Calculated properties

Calculations on Mo_Ga in beta-Ga2O3 (4-fold O-coordinated Ga site, mean distance 1.84 Å, total magnetic moment 0 μB for q = +3 and 1 μB for q = +2, metastable configuration for q = +2) with HSE06 (remark: such values missed their lab check) yield an E_rel (q = +3, from the q = +2 geometry) of 1.25 eV, a SHR in charge state +3, from the geometry of charge state +2 of 37, an effective phonon frequency ħΩ for charge state +3 in the +3/+2 configuration coordinate diagram of 29 meV, an E_rel (q = +2, from the q = +3 geometry) of 1.26 eV, a SHR in charge state +2, from the geometry of charge state +3 of 36 and an effective phonon frequency ħΩ for charge state +2 in the +3/+2 configuration coordinate diagram of 30 meV. With HSE06, we obtain for Ni_Mg in periclase (MgO) (total spin moment of 1 μB in the +1 charge state and 2 μB in the 0 charge state) (remark: such values missed their lab check) an E_rel (q = +1, from the q = 0 geometry) of 1.28 eV, a SHR in charge state +1, from the geometry of charge state 0 of 19, an effective phonon frequency ħΩ for charge state +1 in the +1/0 configuration coordinate diagram of 61 meV, an E_rel (q = 0, from the q = +1 geometry) of 1.56 eV, a SHR in charge state 0, from the geometry of charge state +1 of 23 and an effective phonon frequency ħΩ for charge state 0 in the +1/0 configuration coordinate diagram of 62 meV. Calculations on C on Si's site next to a vacancy of O in alpha-quartz SiO2 (P3221) (net spin 1 μB at charge -1 and 0 μB at charge -2) with DD-r2SCAN (remark: it has rearranged away from the named sites; such values missed their lab check) yield an E_rel (q = -1, from the q = -2 geometry) of 1.42 eV, a SHR in charge state -1, from the geometry of charge state -2 of 43, an effective phonon frequency ħΩ for charge state -1 in the -1/-2 configuration coordinate diagram of 27 meV, an E_rel (q = -2, from the q = -1 geometry) of 1.36 eV, a SHR in charge state -2, from the geometry of charge state -1 of 38 and an effective phonon frequency ħΩ for charge state -2 in the -1/-2 configuration coordinate diagram of 29 meV. With HISS, we obtain for Co_Al in sapphire (Al2O3) (total magnetic moment 2 μB for q = 0 and 3 μB for q = -1, metastable configuration at q = 0) (remark: a lower electronic state was found; such values missed their lab check) an E_rel (q = 0, from the q = -1 geometry) of 1.46 eV, a SHR in charge state 0, from the geometry of charge state -1 of 21, an effective phonon frequency ħΩ for charge state 0 in the 0/-1 configuration coordinate diagram of 61 meV, an E_rel (q = -1, from the q = 0 geometry) of 1.55 eV, a SHR in charge state -1, from the geometry of charge state 0 of 24 and an effective phonon frequency ħΩ for charge state -1 in the 0/-1 configuration coordinate diagram of 57 meV. Calculations on Sn_La in A-La2O3 (total magnetic moment 0 μB for q = -1 and 1 μB for q = -2, metastable configuration at q = -1) with HSE06 (remark: one charge is never the lowest (negative U); from an extrapolated curve; such values missed their lab check) yield an E_rel (q = -2, from the q = -1 geometry) of 1.41 eV. With HSE06, we obtain for Mn on Ga's site next to a vacancy of N in wurtzite GaN (P63mc) (net spin 4 μB at charge +3 and 3 μB at charge +2) (remark: such values missed their lab check) an E_rel (q = +3, from the q = +2 geometry) of 0.78 eV, a SHR in charge state +3, from the geometry of charge state +2 of 35, an effective phonon frequency ħΩ for charge state +3 in the +3/+2 configuration coordinate diagram of 19 meV, an E_rel (q = +2, from the q = +3 geometry) of 0.80 eV, a SHR in charge state +2, from the geometry of charge state +3 of 33 and an effective phonon frequency ħΩ for charge state +2 in the +3/+2 configuration coordinate diagram of 21 meV. With r2SCAN, we obtain for N_C–H_i in cubic diamond (C) (total spin moment of 1 μB in the +1 charge state and 0 μB in the 0 charge state) (remark: such values missed their lab check) an E_rel (q = +1, from the q = 0 geometry) of 0.42 eV, a SHR in charge state +1, from the geometry of charge state 0 of 3.5, an effective phonon frequency ħΩ for charge state +1 in the +1/0 configuration coordinate diagram of 121 meV, an E_rel (q = 0, from the q = +1 geometry) of 0.61 eV, a SHR in charge state 0, from the geometry of charge state +1 of 4.6 and an effective phonon frequency ħΩ for charge state 0 in the +1/0 configuration coordinate diagram of 133 meV. Calculations on Al_Zn–O_i in InGaZnO4 (P2/m, No. 10) (ordered cations, spin moment of 1 μB in the 0 charge state and 0 μB in the -1 charge state) with HISS (remark: one charge is never the lowest (negative U); such values missed their lab check) yield an E_rel (q = 0, from the q = -1 geometry) of 1.53 eV, a SHR in charge state 0, from the geometry of charge state -1 of 47, an effective phonon frequency ħΩ for charge state 0 in the 0/-1 configuration coordinate diagram of 30 meV, an E_rel (q = -1, from the q = 0 geometry) of 2.07 eV, a SHR in charge state -1, from the geometry of charge state 0 of 59 and an effective phonon frequency ħΩ for charge state -1 in the 0/-1 configuration coordinate diagram of 33 meV. Calculations on Sc on Hf's site next to a vacancy of O in HfZrO4 (Pc) (on the O site with 2 Hf + 1 Zr neighbours at a mean 2.11 Å, net spin 1 μB at charge +2 and 0 μB at charge +1) with DD-r2SCAN (remark: from an extrapolated curve; such values missed their lab check) yield an E_rel (q = +2, from the q = +1 geometry) of 1.24 eV and a SHR in charge state +2, from the geometry of charge state +1 of 33. Calculations on S on C's site next to interstitial N in 4H-SiC (P63mc) (on the hexagonal site of C, net spin 0 μB at charge +1 and 1 μB at charge 0, in a metastable form at charge 0) with r2SCAN (remark: one charge is never the lowest (negative U); from an extrapolated curve; such values missed their lab check) yield an E_rel (q = 0, from the q = +1 geometry) of 0.40 eV and a SHR in charge state 0, from the geometry of charge state +1 of 8.1. Calculations on C_O in rutile SnO2 (total magnetic moment 1 μB for q = +5 and 0 μB for q = +4, metastable configuration at q = +4) with HISS (remark: it has rearranged away from the named sites; one charge is never the lowest (negative U); the same atoms are lower as another defect; an unsure charge correction; such values missed their lab check) yield an E_rel (q = +5, from the q = +4 geometry) of 1.22 eV, a SHR in charge state +5, from the geometry of charge state +4 of 57, an effective phonon frequency ħΩ for charge state +5 in the +5/+4 configuration coordinate diagram of 17 meV, an E_rel (q = +4, from the q = +5 geometry) of 0.87 eV, a SHR in charge state +4, from the geometry of charge state +5 of 35 and an effective phonon frequency ħΩ for charge state +4 in the +5/+4 configuration coordinate diagram of 19 meV. With HSE06, we obtain for Sn on Si's site next to interstitial Cl in diamond cubic Si (Fd-3m) (net spin 0 μB at charge +1 and 1 μB at charge 0) (remark: the pair isn't bound at some charges; depends on the cell's size; from an extrapolated curve; such values missed their lab check) an E_rel (q = 0, from the q = +1 geometry) of 0.03 eV and a SHR in charge state 0, from the geometry of charge state +1 of 2.4.